Q: What does LDA give for a (001)-oriented surface of bcc molybdenum (d_slab = 11.1 Å) (remark: doubtful: it includes the strain energy of another functional's geometry)?
A: The surface energy is 3.72 J m⁻².
When Mo (bcc, Im-3m) is measured, the mean surface energy is 2.2 J/m².

Q: What does PBE give for substitutional arsenic on the sulfur site (AsS) in Pb4SSeTe2 (space group R3m) (1 of 4 replaced)?
A: The calculated HOMO-LUMO gap is 0.000 eV and the calculated largest gap near EF is 0.419 eV.

Task: estimate the PBE result for an isolated sheet of ZnSnSe2 (space group R3m) (layer number N = 1) (remark: doubtful).
Answer: valence band maximum below the vacuum level 5.28 eV

Q: What does PBEsol give for a (11-20)-oriented surface of ZnHgTe2 (space group P3m1) (d_slab = 6.8 Å)?
A: The valence band maximum below the vacuum level is 5.40 eV.

Q: What does r2SCAN give for a (001)-oriented surface of NiRuGe2 (space group P2_1/m) (d_slab = 6.3 Å)?
A: The DOS near EF (about ±0.2 eV) is 0.464 states/eV per atom.

Q: What does HSE06@PBE give for a (10-10)-oriented surface of wurtzite aluminium antimonide (d_slab = 15.1 Å)?
A: The valence band maximum below the vacuum level is 5.11 eV.
In the lab, AlSb (phase not stated) shows an ionisation energy of 5.22 eV (photothreshold).

Task: estimate the PBE result for D019 Cd3Mg (remark: doubtful).
Answer: DOS near EF (about ±0.4 eV) 0.294 states/eV per atom

Q: What does PBE give for a (111) film of LuH2 (about 14 Å thick)?
A: The work function Φ is 2.98 eV.

Task: estimate the PET-MAD-S 1.6+D3(BJ) (machine-learned potential) result for CdTiCl6 (space group C2).
Answer: min. optical phonon freq. at Γ (imag. as negative) 40.05 cm-1

Task: estimate the LDA result for an isolated sheet of WSSe (space group P-3m1) (2 layers thick).
Answer: electron affinity (EA) 3.75 eV

Q: What does rSCAN give for L12 PtPd3 (space group Pm-3m)?
A: The DOS near EF (about ±0.4 eV) is 1.476 states/eV per atom.

Task: estimate the PBEsol result for a neutral Si vacancy (next to 1 C) in Si3CGe2 (space group P3m1) (24-atom cell).
Answer: DOS near EF (about ±0.4 eV) 0.236 states/eV per atom

Q: What does PBE give for γ-nickel?
A: The DOS near EF (about ±0.2 eV) is 1.608 states/eV per atom, the mean magnitude of the group velocity on the Fermi surface is 2.947 10⁵ m/s, the spin polarisation near the Fermi level is -79.35 % and the maximum site-projected spin moment is 0.677 μB.
Experimentally, it has an ordered moment of 0.6 μB (fcc, for Ni, 0 K, neutron diffraction).

Task: estimate the r2SCAN result for a neutral oxygen-site vacancy (VO) in titania (space group P6_222) (O-rich limit, 27-atom supercell) (remark: doubtful: it includes the strain energy of another functional's geometry).
Answer: E_form 6.10 eV

Task: estimate the MACE-MPA-0 (machine-learned potential) result for Pb3S2Se (space group P-3m1).
Answer: C44 34.28 GPa and Poisson's ratio (Hill) 0.287

Task: estimate the PBEsol result for ZnMgO2 (space group P3m1).
Answer: cell parameter a 3.265 Å, cell parameter along the c axis 5.124 Å, mass per unit volume 4.271 g/cc, mean NN distance 1.972 Å and minimum atomic pair distance r_min 1.964 Å